DFT results

## reaction CH3C(O)OOH + Si(OH)(PH2)(SiH3)2 → CH3COOH + Si(OH)(PH2)(SiH3)(OSiH3) in aqueous solution, in pure water, 1 M undissociated molecules, continuum solvation only
ωB97M-V/C-PCM//B3LYP-D4 results
remark: checked against only a few measurements
Gibbs energy of reaction at 25 °C: -528.8 kJ/mol

## a-Si3N4 with 4.3 NH2/nm² and 4.3 NH/nm², tricarbonyl(trimethylenemethane)ruthenium adsorbed on a full inhibitor layer of acetylacetone (enol) (bound by Hacac + NH2* → C5H7O2* + NH3; 3.4 per nm²), in-plane cell area 1.16 nm²
transition-state theory on optB88-vdW//r2SCAN+rVV10 results
remark: not checked against measurements; one patch of a glass that a learned potential made; the slab has a lower form; with estimated vibrations
log10 of the rate constant of molecular desorption in s⁻¹ (150 °C): 11.3
log10 of the rate constant of molecular desorption in s⁻¹ (250 °C): 12.5

## gaseous RuH(PF3)2⁻, singlet, anion of: hydridobis(trifluorophosphine)ruthenium
ωB97M-V//ωB97X-D3(BJ) results
electronic energy of the triplet relative to the singlet: 0.47 eV

## isolated neutral Nb–Nb atom pair, CM-frame energies, classical scattering off the repulsive wall of the lowest electronic state found
scalar-relativistic CCSD(T) results
remark: not checked against measurements
momentum-transfer cross section (at 100 eV): 4.44 Å²
momentum-transfer cross section (at 300 eV): 2.99 Å²
momentum-transfer cross section (at 1000 eV): 1.71 Å²

## non-crystalline In–Ga–Zn oxide with [In]:[Ga]:[Zn] = 5:1:3, Zn atom (bonded to 3 O; 3.31 Å from the defect) at interstitial H (charge -1; as a hydroxyl; nearest metals Zn at 2.4 Å, Zn at 2.4 Å, In at 2.7 Å, In at 2.7 Å and Ga at 2.7 Å)
LAK on r2SCAN geometries results
remark: such values missed their lab check; a learned potential made the glass; it may ionize in a larger cell; metals trap two of the electrons, and in HSE06 such forms are almost never as stable as charge +1
quadrupole coupling C_Q of ⁶⁷Zn: 55.4 MHz

## Mg_i in amorphous Ta2O5, net charge +2, Fermi energy at midgap, cell average over ground-state sites
r2SCAN meta-GGA results
remark: not checked against measurements; a learned potential made the glass
solution energy (against bulk Mg): -4.67 eV
solution energy (against a free Mg atom): -6.38 eV

## near-interfacial H_i defect in an a-HfO2/a-InGa3Zn2O8 stack, amorphous HfO2 layer, 6.0 Å away from interface 2, bonded to 1 oxygen when the charge is +1 and to 2 hafnium when it is -1
HISS results
remark: one site in one model; a metastable level in HSE06; the same calculation in HSE06 missed its lab check
transition level above valence band of amorphous InGa3Zn2O8 (0/-1): 2.19 eV

## gas-phase dissociation NEt → CH3CHN + H, parent molecule: ethylnitrene
r2SCAN-D4//ωB97X-D3(BJ) results
remark: not checked against measurements
bond dissociation energy at 0 K: 1.32 eV

## SiO2 on Si0.75Ge0.25(001) biaxially strained to the Si lattice constant, O atom (bonded to 2 Si at 1.62 to 1.63 Å with an angle of 145°; 2.6 Å from the defect's centre; 1.5 Å into the amorphous SiO2 from the interface) at an O vacancy with added F (charge +1; 1.8 Å into the amorphous SiO2 from the interface) in a stack
HSE06 ΔSCF results
remark: atoms' shifts narrowly missed their lab check; one small model of the interface; the alloy is an ordered stand-in
core-level O 1s binding-energy shift (relative to the mean line inside the amorphous SiO2 without the defect): 0.17 eV

## one Ti atom on a free-standing trigonal-prismatic (1H) MoS2 monolayer lacking one S atom in the upper face and the S atom directly beneath it
r2SCAN+rVV10 results
remark: not checked against measurements
barrier to pass through the sheet from where it lands: 3.74 eV

## beta-PdCu, geometry optimized at the r²SCAN level
r2SCAN meta-GGA results
product ρλ of resistivity and mean free path (constant mean free path): 9.82 ×10⁻¹⁶ Ω m²

## Si DB backed by three Si atoms near the Si(001)/HfO2 interface, 0.6 Å into the Si from interface 1, the upper (001) face of Si against HfO2, total charge 0, reaction: among the atoms of Si• + HF, a step that breaks Si-Si, Hf-F and O-H and forms Si-F, Si-H and O-Hf
r2SCAN meta-GGA results
remark: one path at one site in one model; a more direct path may be much lower; an end point may not be fully relaxed; more than one step, with one saddle converged; the path dips below its end; only H's modes are counted, with one too many at the saddle; not checked against measurements
zero-point correction to the forward barrier (with hydrogen): -0.049 eV
zero-point correction to the forward barrier (with deuterium): -0.035 eV
zero-point correction to the reverse barrier (with hydrogen): 0.028 eV
zero-point correction to the reverse barrier (with deuterium): 0.020 eV
zero-point correction to the reaction energy (with hydrogen): -0.078 eV
zero-point correction to the reaction energy (with deuterium): -0.055 eV

## interstitial hydrogen in amorphous gallium zinc oxide (Ga:Zn = 2:1), 168-atom supercell, sample 1
HSE06 (relaxed in HSE06) results
remark: a learned potential made the glass; not checked against measurements; the RPA puts such levels lower in energy
transition level below conduction band (+1/-1, between each charge's most stable site, counting only the hydride at -1): -0.07 eV
transition level below conduction band (+1/-1, between each charge's most stable site): -0.06 eV

## non-crystalline In–Ga–Zn oxide with [In]:[Ga]:[Zn] = 1:3:2, Ga atom (bonded to 4 O; 3.88 Å from the defect) at an O vacancy (charge +2; the missing O was bonded to 1 In, 1 Ga and 2 Zn; nearest metals In at 2.4 Å, Zn at 2.5 Å, Zn at 2.8 Å, Ga at 3.0 Å and Ga at 3.3 Å)
LAK on r2SCAN geometries results
remark: such values missed their lab check; a learned potential made the glass
quadrupole coupling C_Q of ⁷¹Ga: 19.3 MHz

## clean (0001) surface of ruthenium, surface Ru atom (bonded to 9 Ru, and to N of the adsorbate; 0.1 Å above the adsorbate-free surface's top heavy atom; one of 2 alike) beside the adsorbed product of the step NH2* → NH* + H* (earlier: NH2 is adsorbed alone), coverage 0.99 × 10¹⁴ cm⁻²
RPBE ΔSCF on r2SCAN+rVV10 geometries results
remark: the product may have lower forms
core-level Ru 3d5/2 binding energy (from the Fermi level, calibrated to one measured line): 279.90 eV
core-level Ru 3d5/2 binding-energy shift (relative to the substrate's own line): -0.09 eV

## otherwise clean Ge(001)-2×1 with one As atom as the first atom's dimer partner, reaction H* + H* → H2(g) (recombinative desorption) at neighbouring atoms of two dimers in one row (Ge-H and Ge-H), in-plane supercell area 2.56 nm²
transition-state theory on RPBE//r2SCAN+rVV10 results
remark: r2SCAN+rVV10 missed its lab check on barriers
log10 of the rate constant of crossing the barrier in s⁻¹ (300 °C): 1.7
log10 of the rate constant of crossing the barrier in s⁻¹ (400 °C): 3.5
log10 of the rate constant of crossing the barrier in s⁻¹ (500 °C): 4.7

## clean Si(100)-p(2×2) with buckled dimers, O atom (in Cl2MoO; bonded to Mo, and to Si of the surface) of reacted MoOCl4 (split into Cl2MoO (on Si) and 2 × Cl (on Si)), coverage 0.85 × 10¹⁴ cm⁻²
HSE06 ΔSCF on r2SCAN+rVV10 geometries results
remark: its lab check passed, but had no case like this; other products may be lower; less sure, as electrons probably drifted into a level that the hole pulls down
core-level O 1s binding energy (from the vacuum level of the adsorbate-free surface, calibrated to one measured line): 536.30 eV

## reactant complex of the gas-phase reaction Hf(CH3O)3Cp + Si(OH)(CH3)(OSiH3)2 → Hf(OSi(CH3)(OSiH3)2)(CH3O)3 + CpH, singlet; second reactant: a molecular model of a silanol beside a methyl; surface modeled: a low-k organosilicate
ωB97X-D3(BJ) results
H-C distance (bond that the reaction forms): 3.40 Å
H-C Mayer bond order (bond that the reaction forms): 0.00

## strontium-doped HfO2 in the polar Pca2_1 phase, Sr on 6.25% of cation sites with compensating V_O on 3.12% of O sites, (001) film, 0% biaxial strain, one Hf30Sr2O62 SQS
r2SCAN+rVV10 results
volume per cation site: 33.62 Å³
mean polar displacement of the anions from their fluorite sites: 0.279 Å
mean in-plane stress (positive if tensile): 0.0 GPa

## perovskite CaTiO3 with 1 Hf for Ti in 8 formula units, stress-free, space group P1, pseudocubic axes a ≤ b ≤ c
r2SCAN+rVV10 results
remark: not checked against measurements; functionals disagree on how polar it is; the cell is polar, so this may be a frozen ferroelectric's response; includes local shifts around the defects
ionic polarization from formal charges: 7.1 μC/cm²

## InGaZnO4 (P2/m), Hf on In's site next to Li on Zn's site, with its cations ordered, in its lowest form at each charge
HSE06 hybrid DFT results
remark: the pair may not be bound; the supercell may bias an open shell's anisotropy; not checked against measurements
lowest principal value of the elastic dipole (positive if it expands the crystal) (charge +2, Fermi level at the valence band top): -3.3 eV
middle principal value of the elastic dipole (positive if it expands the crystal) (charge +2, Fermi level at the valence band top): 2.2 eV
highest principal value of the elastic dipole (positive if it expands the crystal) (charge +2, Fermi level at the valence band top): 8.4 eV

## the reaction Al(C2H5)Cl* → AlCl* + C2H5* on Al/Sc-terminated Al3Sc(111)
RPBE//rev-vdW-DF2 results
remark: this method puts whole depositions too far uphill
reaction energy (each species adsorbed separately): 0.40 eV

## reaction HfH4(g) → HfH3(g) + H(g)
r2SCAN-D4//ωB97X-D3(BJ) results
remark: not checked against measurements
bond dissociation energy at 0 K: 3.26 eV

## α-Al2O3, H_i–La_Al center, charge -1, C1 symmetry, local vibrational mode: the highest of 3
PBEsol at r2SCAN's lattice results
harmonic wavenumber (80-site cell, one k-point): 1949 cm-1